Computed values

* CdAl4As4S (space group No. 160): r2SCAN elastic shear modulus 38 GPa, Young modulus 97 GPa
* LiFe2Rh3O8 (space group No. 160): the RPA on the spins' coupling (on r2SCAN+U's orbitals) FM stabilisation energy in the random-phase approximation (RPA) -78 meV per magnetic atom, RPA superexchange coupling across one anion -25.9 meV